Calculated properties

Q: What does PBE give for monoclinic Sb<sub>2</sub>FeAlO<sub>6</sub> (C2/m) (remark: doubtful: it includes the strain energy of another functional's geometry)?
A: The heat of formation is -1.40 eV atom⁻¹.